Calculated properties

formula & space group & method & Debye temperature from elastic wave velocities [K] \\
\hline
InOScSe$_2$ & P4/nmm & GGA-PBEsol & 250.1 \\
ordered In$_{0.8}$Ga$_{0.2}$Sb & Imm2 & PET-OMAD-S+D3(BJ) (machine-learned potential) & 198.5 \\
Hf2TaNi & P4/mmm & GGA-PBEsol & 236.0 \\
BeGe$_2$MgP$_4$ & I$\bar{4}$ & GGA-PBEsol & 447.9 \\